Simulation summary

A (0001) slab of hexagonal TaSi2 (film 4.4 angstroms in thickness) was studied in PBE, where its mean density of states in a window of roughly ±0.2 eV centred on E_F equals 0.609 states/eV per atom.

The (010) surface of W2MoGe2Si4 (C2/m) (9.1 Å film) was studied in r2SCAN, where its mean density of states in a window of roughly ±0.2 eV centred on E_F equals 0.443 states/eV per atom.